First-principles data

## gaseous IrOBr3, name: tribromooxoiridium
binary-encounter-Bethe (BEB) theory on Hartree-Fock orbitals with an ωB97M-V threshold results
remark: not checked against measurements; Hartree-Fock's electronic state may differ from DFT's
total cross section for ionization by electron impact at 70 eV: 16.7 Å²
total cross section for ionization by electron impact at 100 eV: 16.2 Å²
total cross section for ionization by electron impact at 200 eV: 12.7 Å²
total cross section for ionization by electron impact at 500 eV: 7.46 Å²
total cross section for ionization by electron impact at 1000 eV: 4.52 Å²

## corundum (Al$_2$O$_3$), C–vacancy defect pair ($\mathrm{C_{O}}$–$\mathrm{V_{O}}$), charge -1, spin 1/2, about C1 symmetry, nucleus: O with 4 Al at 1.86 to 1.97 Å, 1.97 Å from the atom with the most spin
HSE06 results
spin-up minus spin-down p occupation in the atom's PAW sphere: 0.019 electrons

## Al-Ta co-doped m-HfO$_2$ (P21/c), 6.25 cat% Al and 6.25 cat% Ta, clamped to the polar phase's (001) plane at -2% biaxial strain, in its own lowest orientation, one quasi-random Hf28Al2Ta2O64 cell
r²SCAN+rVV10 results
average dynamical charge of Al, Born (transverse): 3.48 e
average dynamical charge of Hf, Born (transverse): 5.13 e
average dynamical charge of Ta, Born (transverse): 6.21 e
average dynamical charge of O, Born (transverse): -2.55 e

## gas-phase reaction GeH2(C2H4) → GeH2 + C2H4
a collision-limit estimate on r²SCAN-D4//PBE0-D3(BJ) results
remark: not checked against measurements
upper bound on log10(k∞/s⁻¹) at 200 °C: 5.9
upper bound on log10(k∞/s⁻¹) at 300 °C: 7.8
upper bound on log10(k∞/s⁻¹) at 400 °C: 9.2